Calculated properties

r²SCAN+rVV10 gives a 2D SnSiSSe sheet with the SnS prototype structure, Si and Se on the upper face and Sn and S on the lower face (second-lowest form kept from a search in a 2×2 cell, on the polar form's lattice, space group P1) (remark: not checked against measurements; only roughly relaxed, and may have returned to the polar or another known form) a magnitude of the dipole potential step across it of 0.67 V and a separation of the two outermost atomic planes of 3.47 angstrom.